First-principles data

Task: estimate the r2SCAN result for cuprite (cuprous oxide) (remark: doubtful).
Answer: lowest Γ-point phonon frequency excluding acoustic modes (imaginary reported as negative) 71.44 cm^-1